When the dissociation of adsorbed Si2H6 into 2 adsorbed SiH3 on Ru(0001) at an acac precoverage of 1.9 nm⁻² (1.59 nm² cell, acac: acetylacetonate) is calculated with RPBE//rev-vdW-DF2 (remark: not checked against measurements; an adsorbate has partly split; it may split as it lands; a bond is so stretched that an adsorbate may be little more than its pieces), the ΔE_rxn (species adsorbed separately) is 0.04 eV.
When the reaction CH3OH* → CH2OH* + H* on Rh(111) precovered with 1.3 hfac per nm² (1.57 nm² cell, hfac: hexafluoroacetylacetonate) is calculated with optB88-vdW//rev-vdW-DF2 (remark: not checked against measurements), the ΔE_rxn (species adsorbed separately) is 0.13 eV.
We ran rev-vdW-DF2 on the dissociation step *Ti(CH3)2 → *Ti(CH3) + *CH3 on the (0001) facet of Ti5Si3 terminated by both Si and Ti (remark: this method puts whole depositions too far uphill; the program warned about an electronic state) and found that its ΔE_rxn (species adsorbed separately) is -0.58 eV.
When Al(CH3CH(CH2)CH3)2(CH2CHCH2)* ⟶ Al(CH3CH(CH2)CH3)(CH2CHCH2)* + CH3CH(CH2)CH3* over Al-terminated Ni2Al3(10-11) is calculated with optB88-vdW//rev-vdW-DF2 (remark: this method puts whole depositions too far uphill), the ΔE_rxn (species adsorbed separately) is -0.52 eV.
We ran r²SCAN+rVV10 on the reaction B-O + H2 → B-H + H-O of one molecule with one B-O bond in Si30B8O72 glass (a borosilicate with cation ratio B:Si = 4:15) (at one 1.37 Å bond picked for a low transition state, with the attacked B bonded to 3 O, and the leaving O to 1 B and 1 Si at an angle of 124° to the bond) (remark: this method missed its lab check on reaction energies; the glass is a bond-switching model) and found that its product-state energy with the free molecule plus empty glass as the zero of energy (negative = more stable) is 0.66 eV.
When the reaction HfCp2(NH)Cl2* → Hf(HCl)Cp2NCl* on Hf/N-terminated HfN(100) is calculated with rev-vdW-DF2 (remark: this method puts whole depositions too far uphill), the ΔE_rxn (species adsorbed separately) is 2.62 eV.
When the reaction Si-C + HCl → Si-Cl + H-C of one molecule with one Si-C bond in hydrogenated amorphous silicon carbide (SiC:H) with 42% H (modelled as Si40C44H60) (mean over 3 typical bonds) is calculated with PBE0-D3(BJ) on r²SCAN+rVV10 geometries (remark: the same calculation in r2SCAN+rVV10 missed its lab check on reaction energies; the glass is a bond-switching model; many such bonds gave no path), the product-state energy with the free molecule plus empty glass as the zero of energy (negative = more stable) is 0.72 eV.
We ran rev-vdW-DF2 on Al–CH3CH(CH2)CH3 bond cleavage in Al(CH3CH(CH2)CH3)Br2* to AlBr2* + CH3CH(CH2)CH3* on the Al-terminated (110) surface of D023-ZrAl3 (remark: this method puts whole depositions too far uphill) and found that its ΔE_rxn (species adsorbed separately) is 0.24 eV.
We ran r²SCAN on r²SCAN+rVV10 geometries on the reaction P=O + H2 → P(H)-OH of one molecule with one P=O bond in phosphosilicate glass (P/Si molar ratio 0.125, simulated as Si32P4O74) (at one 1.45 Å bond picked for a low product, with the attacked P bonded to 4 O, and the double bond's O to 1 P) (remark: the same calculation in r2SCAN+rVV10 missed its lab check on reaction energies; the glass is a bond-switching model) and found that its product-state energy with the free molecule plus empty glass as the zero of energy (negative = more stable) is 0.65 eV.
When the reaction Ta(NMe2)5 → Ta(NMe2)4* + NMe2* (dissociative adsorption) on bare W(110) surface (1.13 nm² cell) is calculated with rev-vdW-DF2//r²SCAN+rVV10 (remark: not checked against measurements), the reaction energy relative to the separated reactants, product at the best site found is -4.03 eV.
We ran optB88-vdW//rev-vdW-DF2 on the reaction CCCH(O)O* → HCOO* + C2* on Ir(100) (remark: not checked against measurements) and found that its ΔE_rxn (species adsorbed separately) is -0.87 eV.
We ran r²SCAN+rVV10 on the reaction SiH2Cl* → SiH2* + Cl* (decomposition of an adsorbed fragment; the group's Cl moves to a surface Si atom that is three or more bonds from its site, and its Si atom bonds to a surface Si atom that is two bonds from its site) at the two atoms of one dimer (Si-SiH2Cl and Si-Cl) on otherwise clean Si(001)-2×1 with in-plane strain ε∥ = −1.5% (2.29 nm² cell) (remark: not checked against measurements; a state with two lone dangling bonds may have a lower, spin-polarized form; the reference surface relaxed to a lower form) and found that its E_rxn is -0.57 eV.
We ran r²SCAN+rVV10//rev-vdW-DF2 on the reaction Ni(CH3N(CH3)CH2CHN(CH3)CH3)Cl2* → NiCl2* + CH3N(CH3)CH2CHN(CH3)CH3* on Ni(111) (remark: this method puts whole depositions too far uphill) and found that its ΔE_rxn (species adsorbed separately) is 0.18 eV.
When the reaction CH3CCH3* → CH3CCH2* + H* on Al/Cu-terminated θ-CuAl2(101) is calculated with optB88-vdW//rev-vdW-DF2 (remark: not checked against measurements), the ΔE_rxn (species adsorbed separately) is -0.10 eV.
We ran r²SCAN on r²SCAN+rVV10 geometries on the reaction P=O + HCl → P(Cl)-OH of one molecule with one P=O bond in borophosphosilicate glass with a 3:2:14 molar ratio of boron to phosphorus to silicon (model composition Si28B6P4O75) (at one 1.45 Å bond picked as typical, with the attacked P bonded to O at 1.45, O at 1.56, O at 1.56 and O at 1.58 Å, and the double bond's O to 1 P) (remark: the same calculation in r2SCAN+rVV10 missed its lab check on reaction energies; the glass is a bond-switching model; includes a lasting rearrangement of the glass) and found that its product-state energy with the free molecule plus empty glass as the zero of energy (negative = more stable) is 0.92 eV.
When the fragmentation of adsorbed Al(CH2CHCH2)(C2H5)2 into Al(C2H5)2 and CH2CHCH2 adspecies on Al-terminated NiAl(100) is calculated with RPBE//rev-vdW-DF2 (remark: this method puts whole depositions too far uphill), the ΔE_rxn (species adsorbed separately) is -0.91 eV.
When the reaction O-H* + Hf(NEtMe)4 → O-Hf(NEtMe)3* + HNEtMe (first ligand exchange) on chlorinated α-Al2O3(0001), with 5.1 terminal Cl and 5.1 bridging OH per nm² (1.37 nm² cell) is calculated with RPBE//r²SCAN+rVV10 (remark: not checked against measurements; other bonds change too), the reaction energy ΔE, separated reactants → separated products is 0.75 eV, the E(adsorbed products) − E(separated reactants), before desorption is 1.64 eV and the desorption energy of the gaseous product is -0.89 eV.
We ran RPBE//r²SCAN+rVV10 on the reaction Br* + H* → HBr(g) (recombinative desorption) at neighbouring atoms of two dimers in one row (Ge-Br and Sn-H) on Ge(001) 2×1 surface without co-adsorbates (2.56 nm² cell) (remark: not checked against measurements) and found that its net reaction energy to the desorbed, separated products is 0.87 eV.
We ran r²SCAN+rVV10 on the etch step (*Si)3CH + I(g) → (*Si)3C• + HI(g) (I• taking H) on monolayer-H-covered 4H-SiC(000-1), one H per top-layer C atom (0.98 nm² cell) (remark: not checked against measurements; on the hexagonally stacked one of this polytype's two terraces; without the halogen atom's spin-orbit coupling) and found that its overall reaction energy, separated reactants to separated products is 0.97 eV.
When the reaction HF* → F* + H* on Si-terminated tetragonal WSi2(112) precovered with 12.1 F per nm² (1.24 nm² cell) is calculated with rev-vdW-DF2 (remark: not checked against measurements; the surface itself rearranges; an adsorbed state may be short-lived; the layer has a lower arrangement that the search missed; the search may have missed a lower arrangement of the layer; may include a further rebuilding of the surface), the ΔE_rxn (species adsorbed separately) is -0.94 eV.
When the reaction MoO2Cl2* + SiI3* → MoO2Cl* + SiClI3* on Si-terminated Mo5Si3(110) is calculated with optB88-vdW//rev-vdW-DF2 (remark: this method puts whole depositions too far uphill), the ΔE_rxn (species adsorbed separately) is -0.50 eV.
We ran RPBE//r²SCAN+rVV10 on the ligand transfer F* + Zn(CH3)2 → CH3* + ZnF(CH3), which hands CH3 to a top Ga atom (originally bonded to 3 F and 2 O) on fluorinated β-Ga2O3(010), with 11.6 F per nm² (1.37 nm² cell) (remark: not checked against measurements; the surface is metastable, as it has a lower form) and found that its energy of the adsorbed products relative to the separated reactants, before desorption is -0.24 eV and its reaction energy from the separated reactants to the separated products, in the surface's lowest form found is -0.55 eV.
We ran HSE06-D3(BJ)//r²SCAN+rVV10 with a ωB97M-V cluster correction on the etch step (*Ge)2GeBr2 + Br(g) → (*Ge)GeBr3 + *Ge• (Br• breaking the Ge-Ge back bond; once the site has reacted with 1 HBr) on Ge(100)-(2×1), with one H on each dimer atom (1.28 nm² cell) (remark: not checked against measurements; the path was followed in a higher electronic state; without the halogen atom's spin-orbit coupling) and found that its reaction energy relative to the separated reactants is -1.17 eV.
We ran RPBE//rev-vdW-DF2 on the reaction Si2H6* → 2 SiH3* on Si-terminated tetragonal MoSi2(112) precovered with 4.0 N(CH3)2 per nm² (1.24 nm² cell) (remark: not checked against measurements; an adsorbed state may be short-lived) and found that its ΔE_rxn (species adsorbed separately) is 0.67 eV.